Computed values

formula, theory, result
methyltris(dimethylamino)silane (140 °C), "PySCF (B3LYP, small basis)", saddle energy on oxide 0.74 eV; reaction energy on oxide -0.75 eV; log10 of the selectivity for oxide 12.4
"SiHMe2(OiPr), 210 °C", B3LYP-D3(BJ), saddle energy on oxide 0.81 eV; reaction energy on oxide -0.26 eV
methoxytrimethylsilane at 150 °C, our DFT code (PBE-D3), saddle energy on oxide 0.86 eV; reaction energy on oxide -0.26 eV; log10 of the selectivity for oxide 2.89